Computed values

Calculations on tetragonal SnZr5Si2 (I4/mcm) (keeping the Ti5SnSi2 lattice) with r2SCAN yield a mean density of states in a window of roughly ±0.4 eV centred on EF of 0.699 states/eV per atom. With r2SCAN-L, we obtain for triclinic Ni2Pt3Fe (P-1) (ordered, space group C2/m) a mean density of states in a window of roughly ±0.4 eV centred on EF of 0.981 states/eV per atom, a spin polarisation in the vicinity of the Fermi level of -50.90 % and a largest on-site spin moment of 3.080 μB. Calculations on tetragonal AlNi2Cr (P4/mmm) with PBEsol yield a mean density of states in a window of roughly ±0.4 eV centred on EF of 0.957 states/eV per atom, a spin polarisation in the vicinity of the Fermi level of 10.41 %, a largest on-site spin moment of 2.256 μB and an energy per atom referenced to the Fm-3m atomic arrangement of 48.39 meV/atom. With PBEsol, we obtain for orthorhombic Nb11Ti (Immm) (at a pressure of 4 GPa) a mean density of states in a window of roughly ±0.4 eV centred on EF of 1.399 states/eV per atom. With rev-vdW-DF2, we obtain for hexagonal Mo3TaSe8 (P-6m2) ((0001) biaxial strain, ε = -1.6%) a mean density of states in a window of roughly ±0.4 eV centred on EF of 0.250 states/eV per atom, a strain energy per atom of 7.239 meV/atom and an average in-plane normal stress (+ tensile, − compressive) of -3.458 GPa. Calculations on ZrAlFe3Co (R3m) with PBEsol (remark: not the ground state) yield a mean density of states in a window of roughly ±0.4 eV centred on EF of 1.093 states/eV per atom and a largest on-site spin moment of 1.449 μB. With LDA, we obtain for ZrPtNi3Pd (R3m) a mean density of states in a window of roughly ±0.4 eV centred on EF of 1.088 states/eV per atom. With rev-vdW-DF2, we obtain for rhombohedral In2SnSe4 (R3m) (R3m configuration, 10% heteroatomic pairs) a mean density of states in a window of roughly ±0.4 eV centred on EF of 0.277 states/eV per atom and an E − E(R-3m order, 40% unlike pairs) of 6.686 meV/atom. Calculations on tetragonal AlCoRhMn (P4_2/mmc) with LDA yield a mean density of states in a window of roughly ±0.4 eV centred on EF of 0.517 states/eV per atom, a spin polarisation in the vicinity of the Fermi level of 57.76 %, a largest on-site spin moment of 2.917 μB and an energy per atom referenced to the F-43m atomic arrangement of 16.83 meV/atom. With rev-vdW-DF2, we obtain for ZrSn3Se8 (Cm) (on the lattice of ZrSn3S8) a mean density of states in a window of roughly ±0.4 eV centred on EF of 0.269 states/eV per atom. Calculations on Ge3Bi2Te6 (R3m) (at 2 GPa) with r2SCAN yield a mean density of states in a window of roughly ±0.4 eV centred on EF of 0.263 states/eV per atom. Calculations on monoclinic GaIn5N5As (Cm) ((001) biaxial strain, ε = +1%) with PBEsol yield a mean density of states in a window of roughly ±0.4 eV centred on EF of 0.075 states/eV per atom, a strain energy per atom of 1.802 meV/atom and an average in-plane normal stress (+ tensile, − compressive) of 1.800 GPa. Calculations on W2FePt9 (P4/mmm) with PBEsol+SOC yield a mean density of states in a window of roughly ±0.4 eV centred on EF of 1.049 states/eV per atom, a largest on-site spin moment of 3.148 μB and a largest single-atom μ_orb (magnitude) of 0.075 μB. With LDA, we obtain for trigonal ordered Sn0.5625Si0.4375 (P3m1) a mean density of states in a window of roughly ±0.4 eV centred on EF of 0.177 states/eV per atom. With r2SCAN, we obtain for cubic ZrP12 (Fm-3m) a mean density of states in a window of roughly ±0.4 eV centred on EF of 0.799 states/eV per atom. Calculations on Pt3Cu2Al (Cmmm) with HISS yield a mean density of states in a window of roughly ±0.4 eV centred on EF of 0.228 states/eV per atom.